At the PBEsol level, the (001) surface of galena (PbS) (Fm-3m) (8.9 Å film) shows a surface energy per unit area of 0.31 J m-2.
At the r2SCAN level, the Fe3CoNi2(010) surface (C2/m, no. 12) (film 3.6 angstroms in thickness) shows a density of electronic states g(E) within roughly 0.2 eV on either side of the Fermi level of 1.007 states/eV per atom, a spin polarization P close to the Fermi level of -73.93 % and a largest on-site spin moment of 3.167 μB.
According to PBE+D3(BJ), a sheet of In3Ga3Se5Te (Cm) (1 layer) has a calculated smallest valence-to-conduction band gap at the same k-point of 1.785 eV.
According to r2SCAN, a neutral vacant As site (Vac_As) (next to 4 Al) in GaAl2PAs2 (P3m1, no. 156) (24-atom supercell) (remark: doubtful: the moment doesn't fit the electron count, so bands are partly filled on this k-mesh) has a net spin magnetic moment per cell of 0.782 μB and a largest on-site spin moment of 0.059 μB.
At the PBEsol level, the ScInAlN3(11-20) surface (P3m1, no. 156) (film 6.2 angstroms in thickness) shows an electron affinity χ of 4.14 eV.
At the r2SCAN level, the TiTaAl4(010) surface (Amm2, no. 38) (film 9.7 angstroms in thickness) shows a density of electronic states g(E) within roughly 0.2 eV on either side of the Fermi level of 0.482 states/eV per atom.
According to PET-OMAD-S (machine-learned potential), a neutral N vacancy (next to 3 Hf and 3 Ti) in Ti2HfCN2 (P3m1) (24-atom cell, from the pure elements) has a formation energy E_f of 3.38 eV.
At the r2SCAN level, PdSe2 (Pa-3) shows a density of electronic states g(E) within roughly 0.4 eV on either side of the Fermi level of 0.535 states/eV per atom.
At the LDA level, InGaSeTe (Cm, no. 8) shows a formation energy from the elements of -0.39 eV atom⁻¹.
According to MACE-MPA-0 (machine-learned potential), Sr2PbMgNb2O9 (P-3m1, no. 164) has a mean atomic volume of 13.5 A^3/atom.
According to r2SCAN, LaRhSb (P-62m) (remark: doubtful: it includes the strain energy of another functional's geometry) has a formation energy from the elements of -1.05 eV atom⁻¹.
According to r²SCAN+rVV10, TaW2MoS8 (Pmm2, no. 25) has a density of electronic states g(E) within roughly 0.4 eV on either side of the Fermi level of 0.199 states/eV per atom.
According to LDA, a (111) film of Al (about 12 Å thick, with Ti for the outermost Al) has a density of electronic states g(E) within roughly 0.2 eV on either side of the Fermi level of 0.978 states/eV per atom, a spin polarization P close to the Fermi level of 21.79 % and a largest on-site spin moment of 0.610 μB.
At the PBEsol level, the (001) surface of WMo2Si6 (C222) (19.7 Å film) shows an E_vac − EF of 4.22 eV.
At the r2SCAN level, Sn at the Ga position (Sn_Ga) in In5GaAs6 (P-4m2, no. 115) (sublattice concentration 1/4) shows an a of 4.319 angstrom, a c-axis length of 17.99 angstrom, a mean dopant–neighbour distance over the 4 closest atoms of 2.681 angstrom and a relative change in mean atomic volume of 1.580 %.
At the PBE+D3(BJ) level, Cl at the Se position (Cl_Se) in MoSSe (P-6m2, no. 187) (sublattice concentration 1/8) shows an a of 3.195 angstrom, a c-axis length of 12.37 angstrom, a mean dopant–neighbour distance over the 3 closest atoms of 2.468 angstrom and a relative change in mean atomic volume of -1.204 %.
According to AM05, Sb substituting for Si in YRu2Si2 (I4/mmm) (1 in 10) has a density of electronic states g(E) within roughly 0.4 eV on either side of the Fermi level of 0.498 states/eV per atom.
At the WC level, the iron diantimonide(010) surface (Pnnm, no. 58) (film 6.5 angstroms in thickness) shows a net spin moment of 0.49 μB/atom.
According to LDA, a neutral vacant W site (Vac_W) in WGeSi (I4mm, no. 107) (27-atom supercell) has a density of electronic states g(E) within roughly 0.4 eV on either side of the Fermi level of 0.200 states/eV per atom.
According to PET-OMAD-S+D3(BJ) (machine-learned potential), SnPtS3Se (Pm, no. 6) has a mean atomic volume of 19.2 A^3/atom.
At the PBEsol level, ordered Sn0.375Ge0.625 (Amm2, no. 38) shows a density of electronic states g(E) within roughly 0.4 eV on either side of the Fermi level of 0.133 states/eV per atom.
According to PBEsol, a 2D slab of GeTeSe has an E_vac − EF of 5.20 eV.
According to PET-OMat-S (machine-learned potential), VReSi4 (C2/m) has a softest optical mode frequency at q = 0 (negative if unstable) of 172.8 cm⁻¹.
At the r²SCAN0 level, the In2GaAl2P5(11-20) surface (R3m, no. 160) (film 8.0 angstroms in thickness) shows a calculated smallest valence-to-conduction band gap at the same k-point of 3.205 eV.